Within r²SCAN, Mg2HgZnSe4 [I-42m] is found to have a calculated bandgap energy of 1.6 eV.
Within PBE0, Ba3SrLa8F32 [P1] is found to have a calculated bandgap energy of 10.2 eV.
Within HSE, NaLiSe [Pnma] is found to have a calculated bandgap energy of 3.5 eV.
As measured, ZrO2 (phase not stated) has a band gap of 5.8 eV (gate oxide). zirconium(IV) oxide [Pca2_1] was studied in HSEsol, where its calculated bandgap energy equals 5.5 eV.
InGaTeSe [P-6m2] was studied in HSE, where its calculated bandgap energy equals 1.1 eV.
Measurements on InS (orthorhombic, Pnnm) find a band gap of 2.07 eV (4.2 K). Within HSE, indium(II) sulfide [P6_3/mmc] is found to have a calculated bandgap energy of 1.6 eV.
Y3Ni6Ga2 [Im-3m] was studied in r²SCAN, where its calculated bandgap energy equals 0.0 eV.
Within r²SCAN+rVV10, CaHo2Te2Se2 [P2/m] (remark: 4f levels left out) is found to have a calculated bandgap energy of 1.3 eV.
Ca3InP3 [Pnma] was studied in HSE, where its calculated bandgap energy equals 1.7 eV.
Cu3Mn3Te8 [R-3m] was studied in r²SCAN+rVV10, where its calculated bandgap energy equals 0.0 eV.
CaAg9Al2 [I4_1/amd] was studied in r²SCAN, where its calculated bandgap energy equals 0.0 eV.
Measurements on CdS (F-43m) find a band gap of 2.4 eV (zincblende, 300 K, direct). Within HSE, zinc-blende CdS [F-43m] is found to have a calculated bandgap energy of 2.1 eV.
La2NpO6 [C2/m] was studied in HSE, where its calculated bandgap energy equals 2.2 eV.
Within HSE, CdGaBO4 [I-4] is found to have a calculated bandgap energy of 4.3 eV.
Cu16ScAl15Se24S8 [P1] was studied in B3LYP, where its calculated bandgap energy equals 2.7 eV.
RbYMnTe3 [Cmcm] was studied in HSE, where its calculated bandgap energy equals 2.2 eV.